DFT results

Ge2Si5C5Sn2 in R3m by HSE06 hybrid DFT -> average DOS within approximately ±0.4 eV of the Fermi level 0.107 states/eV per atom
WCr2PtN in P4/mmm by DFT (PBEsol) -> average DOS within approximately ±0.4 eV of the Fermi level 0.941 states/eV per atom, largest on-site spin moment 0.957 Bohr magnetons
Fe4Ir2GaGe in P-4m2, Pb substituting for Ga, 1 in 4 by r2SCAN meta-GGA -> average DOS within approximately ±0.4 eV of the Fermi level 0.543 states/eV per atom, spin polarisation in the vicinity of the Fermi level -27.27 %, largest on-site spin moment 3.037 Bohr magnetons
Al<sub>4</sub>Pd<sub>2</sub>LaSi in P4/nmm, Li atom occupying a Pd lattice site (LiPd) (5-fold site), 1 in 8 by r2SCAN+D3(BJ)-ATM -> average DOS within approximately ±0.4 eV of the Fermi level 0.329 states/eV per atom